We ran MACE-MPA-0 (machine-learned potential) on Ti₂Cu [I4/mmm] (remark: without LO-TO splitting) and found that its top optical phonon is 284 cm-1.
We ran HISS on TiWCoCu [Pmmm] (+2% uniaxial strain along [001]) (remark: without LO-TO splitting) and found that its top optical phonon is 355 cm-1.
When InAl3N3P [Pm] (-0.75% biaxial strain in the (001) plane) is calculated with r²SCAN, the computed band gap is 0.2 eV.
When Mo4Cu [I4/m] (on the lattice of Mo4Ag) is calculated with r2SCAN+SOC, the density of states within about 0.2 eV of the Fermi level is 0.855 states/eV per atom.